Relaxed structures from a DFT study of the reaction C4H11OSi* → CH3* + C3H8OSi* at a full inhibitor layer of methoxytrimethylsilane (bound by SiMe3(OMe) → SiC4H11O* + ½ H2; 2.6 per nm²) on bare Mo(110)

They can include metastable forms and reference structures, such as a clean host or a free molecule. Learned potentials proposed many of the starting structures, and made any amorphous part.

A slab (C16H44Mo88O4Si4), relaxed in r2SCAN+rVV10 with the first 44 atoms held:
156
Lattice="12.9631 0 0 -6.1003 11.8623 0 0 0 27.5" pbc="T T F"
Mo 6.482 0 6
Mo 9.15 0.539 6
Mo 11.819 1.078 6
Mo 1.525 1.618 6
Mo 4.194 2.157 6
Mo 6.863 2.696 6
Mo 9.532 3.235 6
Mo -0.762 3.774 6
Mo 1.906 4.314 6
Mo 4.575 4.853 6
Mo 7.244 5.392 6
Mo -3.05 5.931 6
Mo -0.381 6.47 6
Mo 2.288 7.01 6
Mo 4.957 7.549 6
Mo 7.625 8.088 6
Mo -2.669 8.627 6
Mo 0 9.166 6
Mo 2.669 9.706 6
Mo 5.338 10.245 6
Mo -4.957 10.784 6
Mo -2.288 11.323 6
Mo 0 0 8.223
Mo 2.669 0.539 8.223
Mo 5.338 1.078 8.223
Mo 8.007 1.618 8.223
Mo 10.676 2.157 8.223
Mo 0.381 2.696 8.223
Mo 3.05 3.235 8.223
Mo 5.719 3.774 8.223
Mo 8.388 4.314 8.223
Mo -1.906 4.853 8.223
Mo 0.763 5.392 8.223
Mo 3.431 5.931 8.223
Mo 6.1 6.47 8.223
Mo 8.769 7.01 8.223
Mo -1.525 7.549 8.223
Mo 1.144 8.088 8.223
Mo 3.813 8.627 8.223
Mo 6.482 9.166 8.223
Mo -3.813 9.706 8.223
Mo -1.144 10.245 8.223
Mo 1.525 10.784 8.223
Mo 4.194 11.323 8.223
Mo 7.241 5.382 10.433
Mo 2.666 9.711 10.44
Mo 0.383 11.857 10.441
Mo 9.159 0.542 10.453
Mo 11.827 1.078 10.465
Mo 1.526 1.616 10.476
Mo 4.188 2.157 10.453
Mo 6.863 2.704 10.456
Mo 9.534 3.233 10.465
Mo -0.764 3.77 10.467
Mo 1.904 4.323 10.454
Mo 4.585 4.865 10.459
Mo -3.046 5.93 10.473
Mo -0.389 6.456 10.455
Mo 2.284 7.018 10.47
Mo 4.954 7.541 10.475
Mo 7.622 8.088 10.464
Mo -2.665 8.629 10.471
Mo -0.012 9.154 10.469
Mo 5.341 10.247 10.46
Mo -4.949 10.794 10.46
Mo -2.287 11.321 10.465
Mo -0.002 0.019 12.646
Mo 5.328 1.079 12.589
Mo 7.953 1.563 12.565
Mo 0.426 2.716 12.613
Mo 3.102 3.312 12.587
Mo 5.733 3.779 12.586
Mo 8.392 4.272 12.631
Mo -1.938 4.853 12.637
Mo 0.765 5.377 12.594
Mo 3.404 5.966 12.647
Mo 8.731 7.002 12.55
Mo 1.117 8.094 12.564
Mo 3.843 8.638 12.627
Mo 6.541 9.224 12.581
Mo -3.794 9.679 12.644
Mo -1.166 10.285 12.608
Mo 1.514 10.771 12.579
Mo 4.196 11.31 12.577
Mo 2.698 0.605 12.661
Mo 10.632 2.121 12.652
Mo 6.131 6.471 12.674
Mo -1.556 7.503 12.702
C -2.21 9.495 14.447
C 0.726 1.161 14.451
C 9.971 3.962 14.451
C 4.168 7.128 14.457
H 0.488 2.22 14.744
H 8.88 4.088 14.709
O 2.147 0.933 14.799
O 10.305 2.559 14.79
O 5.599 6.905 14.761
H 3.941 8.18 14.776
H -3.253 9.632 14.828
O -1.79 8.136 14.851
H -1.604 10.233 15.003
H 0.108 0.539 15.12
H 3.565 6.492 15.127
H 10.502 4.614 15.157
H 1.399 8.022 15.36
H 5.002 1.817 15.632
H 8.388 6.033 15.628
H 3.064 11.534 15.577
H 4.82 11.567 15.664
H -0.477 5.562 15.829
H 0.857 9.653 15.766
H 2.685 3.752 15.937
H 8.362 7.776 15.867
H 7.529 2.278 16.019
H 4.887 0.124 16.099
C 0.831 8.61 16.093
C 10.008 0.052 16.16
Si 2.704 1.324 16.343
Si 9.951 1.9 16.305
C 8.004 6.826 16.276
Si -0.9 7.956 16.279
C 4.548 1.13 16.355
H 5.764 4.368 16.432
Si 6.151 6.8 16.35
C 2.268 3.098 16.71
C -0.882 6.143 16.665
H 5.803 9.21 16.722
C 8.259 2.488 16.808
H 1.194 3.286 16.758
H -1.893 5.79 16.881
H 8.231 3.56 17.017
C 5.498 5.214 17.072
H 1.357 8.541 17.052
H -0.726 2.11 17.201
H 4.41 5.234 17.16
C 5.503 8.299 17.248
H -4.038 10.972 17.223
H 3.873 11.46 17.156
H 4.939 1.378 17.347
H 8.43 6.694 17.277
H 4.413 8.3 17.321
C 1.864 0.144 17.518
H 0.781 0.281 17.537
C 11.257 2.496 17.492
H -1.638 3.585 17.522
H -0.26 5.952 17.544
H -1.701 9.983 17.5
H -2.859 8.653 17.635
C -1.795 8.901 17.616
H 7.933 1.965 17.712
H 2.701 3.389 17.672
H 5.91 5.03 18.068
H 5.906 8.347 18.263
H 2.231 0.276 18.54
H 11.048 2.143 18.505
H -1.376 8.64 18.592
